Computed values

a free-standing (100) film of 8 cation layers cut from tetragonal (P42/nmc) Hf0.5Zr0.5O2, indexed on a 3.6 × 3.6 × 5.2 Å cell, Hf and Zr in alternate planes, with 3 HCl taken up on each face per 37 Å² cell | r2SCAN on r2SCAN+rVV10 geometries (remark: not checked against measurements; some molecules are loosely bound and turn easily; sensitive to the arrangement of H) | magnitude of the difference between its faces' vacuum levels: 0.00 eV